formula; system; functional; remark; result
otherwise clean Ge(111)-(2×2) with adatoms; reaction Br* + H* → HBr(g) (recombinative desorption) at an adatom and the nearest rest atom (Ge-Br and Sn-H), 1.66 nm² supercell; rev-vdW-DF2//r²SCAN+rVV10; not checked against measurements; "reaction energy (to the separated products) 0.90 eV; reaction energy (to the adsorbed products, before desorption) 0.66 eV; desorption energy of the gaseous product 0.24 eV"
Be-doped polar orthorhombic Hf0.5Zr0.5O2 (Pca2₁) with Be on 3.12% of cation sites and charge-compensating vacancies on 1.56% of O sites; (001) film, equibiaxial strain -2%, one SQS realization (Zr16Hf15BeO63), lowest unconstrained path found for polarization switching in 32 f.u.; r²SCAN+rVV10; -; "volume per cation site (at the transition state) 32.59 Å³; calculated band gap (at the transition state) 4.33 eV"